Cu4VO4 in P-1 was studied in r²SCAN+U, where its formation energy equals -1.1 eV/atom.

Within r²SCAN, FeIr in Pm-3m is found to have a largest atomic moment of 3.35 μB, a magnetisation of 0.00 T, a size of the spin polarisation at Fermi level of 0.00 % and a lead of parallel spins over the best other order of -137.8 meV per magnetic atom.

beryllium arsenide in Ia-3 was studied in r²SCAN, where its volume equals 15 Å³/atom.

TlPb3Se3I in Pm-3m was studied in r²SCAN+rVV10, where its volume equals 31 Å³/atom.